trigonal CdGaPS in P3m1, No. 156 was studied in a fit to the RPA's screening (on r2SCAN's bands), where its reciprocal screening length equals 1.23 Å⁻¹.
rhombohedral SrCa2(PO4)2 in R-3m, No. 166 was studied in a fit to the RPA's screening (on r2SCAN's bands), where its reciprocal screening length equals 1.48 Å⁻¹.
trigonal LaZnGeH in P3m1, No. 156 was studied in a fit to the RPA's screening (on r2SCAN's bands), where its reciprocal screening length equals 1.29 Å⁻¹.
Within a fit to the RPA's screening (on r2SCAN's bands), defect chalcopyrite mercury selenogallate is found to have a reciprocal screening length of 1.19 Å⁻¹.
YGaO3 in R-3 was studied in a fit to the RPA's screening (on r2SCAN's bands), where its reciprocal screening length equals 1.46 Å⁻¹.
GaAlSb2 in P-4m2 was studied in a fit to the RPA's screening (on r2SCAN's bands), where its reciprocal screening length equals 1.14 Å⁻¹.
Within a fit to the RPA's screening (on r2SCAN's bands), Cs2ZrSe3 in Cmcm is found to have a reciprocal screening length of 1.13 Å⁻¹.
AlSb2Te2BrCl4 in C2/c was studied in a fit to the RPA's screening (on r2SCAN's bands), where its reciprocal screening length equals 1.14 Å⁻¹.
monoclinic BaBS3 in P21/c, No. 14 was studied in a fit to the RPA's screening (on r2SCAN's bands), where its reciprocal screening length equals 1.19 Å⁻¹.
Zn2AlO2N in Cmc21 was studied in a fit to the RPA's screening (on r2SCAN's bands), where its reciprocal screening length equals 1.40 Å⁻¹.
monoclinic Ti3GeO8 in P2/m, No. 10 was studied in a fit to the RPA's screening (on r2SCAN's bands), where its reciprocal screening length equals 1.46 Å⁻¹.
Within a fit to the RPA's screening (on r2SCAN's bands), elpasolite-type Rb2NaAlF6 is found to have a reciprocal screening length of 1.48 Å⁻¹.
Within a fit to the RPA's screening (on r2SCAN's bands), wurtzite MgSe in P63mc is found to have a reciprocal screening length of 1.14 Å⁻¹.
trigonal K2BaO2 in P-3m1, No. 164 was studied in a fit to the RPA's screening (on r2SCAN's bands), where its reciprocal screening length equals 1.31 Å⁻¹.
orthorhombic hafnium titanate (HfTiO4) in P21212, No. 18 was studied in a fit to the RPA's screening (on r2SCAN's bands), where its reciprocal screening length equals 1.46 Å⁻¹.
Within a fit to the RPA's screening (on r2SCAN's bands), monoclinic Al3AsSe3 in Cm, No. 8 is found to have a reciprocal screening length of 1.18 Å⁻¹.
Ba2ThSe4 in Pbam was studied in a fit to the RPA's screening (on r2SCAN's bands), where its reciprocal screening length equals 1.20 Å⁻¹.
Within a fit to the RPA's screening (on r2SCAN's bands), zircon-type ScVO4 in I41/amd is found to have a reciprocal screening length of 1.42 Å⁻¹.
Cu6As4S9 in P1 was studied in a fit to the RPA's screening (on r2SCAN's bands), where its reciprocal screening length equals 1.26 Å⁻¹.
rhombohedral ScInTe3 in R3m, No. 160 was studied in a fit to the RPA's screening (on r2SCAN's bands), where its reciprocal screening length equals 1.16 Å⁻¹.
monoclinic Be2Sn2As3P in C2, No. 5 was studied in a fit to the RPA's screening (on r2SCAN's bands), where its reciprocal screening length equals 1.21 Å⁻¹.
rhombohedral Zn4TeSe3 in R3m, No. 160 was studied in a fit to the RPA's screening (on r2SCAN's bands), where its reciprocal screening length equals 1.21 Å⁻¹.
tetragonal lanthanum copper oxyselenide (LaCuOSe) in P4/nmm, No. 129 was studied in a fit to the RPA's screening (on r2SCAN's bands), where its reciprocal screening length equals 1.35 Å⁻¹.
Within a fit to the RPA's screening (on r2SCAN's bands), Cu2MgSnS4 in I-42m is found to have a reciprocal screening length of 1.24 Å⁻¹.
argutite (germanium(IV) oxide) was studied in a fit to the RPA's screening (on r2SCAN's bands), where its reciprocal screening length equals 1.52 Å⁻¹.
trigonal Bi2Sn2Te5 in P-3m1, No. 164 was studied in a fit to the RPA's screening (on r2SCAN's bands), where its reciprocal screening length equals 1.14 Å⁻¹.
Within a fit to the RPA's screening (on r2SCAN's bands), monoclinic Pb2B2O5 in P21/c, No. 14 is found to have a reciprocal screening length of 1.31 Å⁻¹.
Within a fit to the RPA's screening (on r2SCAN's bands), orthorhombic magnesium indate (MgIn2O4) in Imma, No. 74 is found to have a reciprocal screening length of 1.38 Å⁻¹.
Within a fit to the RPA's screening (on r2SCAN's bands), tetragonal AgInSiS4 in I-4, No. 82 is found to have a reciprocal screening length of 1.24 Å⁻¹.
monoclinic Li2SnSe3 in Cc, No. 9 was studied in a fit to the RPA's screening (on r2SCAN's bands), where its reciprocal screening length equals 1.14 Å⁻¹.
Within a fit to the RPA's screening (on r2SCAN's bands), CaZn2N2 in P-3m1 is found to have a reciprocal screening length of 1.41 Å⁻¹.
Within a fit to the RPA's screening (on r2SCAN's bands), monoclinic CuBSeS in Cc, No. 9 is found to have a reciprocal screening length of 1.35 Å⁻¹.